cubic LiF (100)/cubic TlCl (100) heterojunction; r²SCAN+rVV10 with HSE06 band edges; valence band discontinuity ΔE_v (positive if higher in the film) -4.29 eV; conduction band discontinuity ΔE_c (positive if higher in the film) 5.29 eV
hexagonal BN (0001)/rhombohedral NiCl2 (0001) heterojunction, fit 2; r²SCAN+rVV10 with HSE06 band edges; valence band discontinuity ΔE_v (positive if higher in the film) 1.30 eV; conduction band discontinuity ΔE_c (positive if higher in the film) 2.58 eV
Fm-3m CsF(100) on R-3 CaPtF6(11-20); r²SCAN+rVV10 with HSE06 band edges; valence band discontinuity ΔE_v (positive if higher in the film) 1.58 eV; conduction band discontinuity ΔE_c (positive if higher in the film) 4.28 eV
Fm-3m NaBr(100) on P4/nmm PrOBr(001); r²SCAN+rVV10 with HSE06 band edges (remark: 4f levels left out); valence band discontinuity ΔE_v (positive if higher in the film) 0.480 eV; conduction band discontinuity ΔE_c (positive if higher in the film) 0.439 eV
tetragonal YPO4 (100)/cubic HgF2 (111) heterojunction; r²SCAN+rVV10 with HSE06 band edges; valence band discontinuity ΔE_v (positive if higher in the film) -0.234 eV; conduction band discontinuity ΔE_c (positive if higher in the film) 5.15 eV
cubic Li2S (111)/cubic Rb2TeCl6 (111) heterojunction; r²SCAN+rVV10 with HSE06 band edges; valence band discontinuity ΔE_v (positive if higher in the film) 1.49 eV; conduction band discontinuity ΔE_c (positive if higher in the film) 2.74 eV
cubic PbF2 (111)/hexagonal CdSe (0001)A heterojunction, fit 2; r²SCAN+rVV10 with HSE06 band edges; valence band discontinuity ΔE_v (positive if higher in the film) -1.84 eV; conduction band discontinuity ΔE_c (positive if higher in the film) 2.13 eV
cubic NaCl (100)/trigonal Nd2O2Se (01-11) heterojunction; r²SCAN+rVV10 with HSE06 band edges (remark: 4f levels left out); valence band discontinuity ΔE_v (positive if higher in the film) -2.86 eV; conduction band discontinuity ΔE_c (positive if higher in the film) 0.844 eV
cubic SrCl2 (111)/cubic Mg2Sn (111) heterojunction; r²SCAN+rVV10 with HSE06 band edges; valence band discontinuity ΔE_v (positive if higher in the film) -5.44 eV; conduction band discontinuity ΔE_c (positive if higher in the film) 1.16 eV
R-3m Ba3As2O8(0001) on Cmcm BaPdS2(110); r²SCAN+rVV10 with HSE06 band edges; valence band discontinuity ΔE_v (positive if higher in the film) -2.90 eV; conduction band discontinuity ΔE_c (positive if higher in the film) 2.17 eV
Fm-3m SrCl2(111) on R-3m Ba3P2O8(0001); r²SCAN+rVV10 with HSE06 band edges; valence band discontinuity ΔE_v (positive if higher in the film) -2.52 eV; conduction band discontinuity ΔE_c (positive if higher in the film) -2.93 eV
P4mm BaTiO3(110) on Imma SiB3(110); r²SCAN+rVV10 with HSE06 band edges; valence band discontinuity ΔE_v (positive if higher in the film) -3.01 eV; conduction band discontinuity ΔE_c (positive if higher in the film) -1.92 eV